Simulation summary

formula, space group, method, formation energy [eV atom⁻¹]
ordered TiMnFeGa0.5Al0.5, P-4m2, r2SCAN, -0.29
Y4PNS2, P2/m, r2SCAN, -2.06
ThCs5Se4, C2/m, r2SCAN+rVV10, -1.43
C12H32Br2NiO4S6, P-1, r2SCAN+rVV10, -0.35